SiO2/Si(001), Si atom (bonded to 3 O at 1.62 to 1.65 Å and 1 C at 1.83 Å; bonded to the added C; 3.2 Å into the amorphous SiO2 from the interface) at a Si dangling bond (backed by three O) with added CH3 (charge 0; 2.8 Å into the amorphous SiO2 from the interface) in a stack by r2SCAN ΔSCF on HSE06 geometries (remark: atoms' shifts narrowly missed their lab check; one small model of the interface; the frozen core made Si's shifts 12% too large in test molecules; includes this model's interface dipole) → ΔBE(Si 2p) vs. the interior mean of defect-free Si 3.14 eV
SiO2 layer on the 4H-SiC(11-20) surface, Si atom (bonded to 2 O at 1.62 to 1.74 Å and 2 C at 1.86 to 1.88 Å; 1.9 Å from the defect's centre; 0.7 Å into the 4H-SiC from the interface) at a C vacancy (charge 0; 0.8 Å into the 4H-SiC from the interface) in a stack by r2SCAN ΔSCF on HSE06 geometries (remark: atoms' shifts narrowly missed their lab check; one small model of the interface; atoms move off their sites; the frozen core made Si's shifts 12% too large in test molecules) → Si 2p core-level shift relative to the mean binding energy inside defect-free 4H-SiC 1.57 eV